DFT results

Sr3CaS3O (space group P4/mmm)
functional: PBEsol
⟨ε∞⟩: 4.833
long-wavelength refractive index n∞ averaged over polarisation directions: 2.198
birefringence (ne − no): -0.001

Li2SbSe2Te2Y (space group P2/m, No. 10)
functional: r2SCAN
⟨ε∞⟩: 9.495
long-wavelength refractive index n∞ averaged over polarisation directions: 3.081

Mg2S2Se3TeZn4 (space group P1, No. 1)
functional: PBEsol
⟨ε∞⟩: 6.292
long-wavelength refractive index n∞ averaged over polarisation directions: 2.508

AlAu3Rh2S6 (space group C2/m, No. 12)
functional: PBEsol
⟨ε∞⟩: 11.84
long-wavelength refractive index n∞ averaged over polarisation directions: 3.441